Computed values

optB88-vdW//rev-vdW-DF2 gives cyclo[C(CC)CCCHCHCH]* → cyclo[CCCCHCHCH]* + C2* on the Ru(10-15) surface (remark: not checked against measurements) a reaction energy for separately adsorbed reactants and products of 0.10 eV.

rev-vdW-DF2 predicts that the reaction cyclo[C(CH2CH3)CH2CHCHCHCH]* → PhEt* + H* on Mo(111) (PhEt: ethylbenzene) (remark: not checked against measurements) has a reaction energy for separately adsorbed reactants and products of -0.51 eV.